Simulation summary

According to r²SCAN+rVV10, hexagonal intermetallic Y₆PtBi₂ [#189] has an atomic volume of 28.1 Å3/atom.